First-principles data

Re at the Mo/α-Al2O3 coincidence phase boundary, (110) plane of Mo against the Al-terminated (0001) plane of α-Al2O3, solute occupying an Mo site 1.7 Å from the interface plane, one per 0.77 nm², surface cells matched 11:4, rotated by 7.1°, Al2O3 strained 2.4% and -3.9%; r²SCAN (remark: not checked against measurements; an idealized interface, with no sites tried inside the Al2O3; the cell's two interfaces act on each other across the thin layer); ΔE_seg (bulk Mo substitutional reference, negative = exothermic segregation) -0.28 eV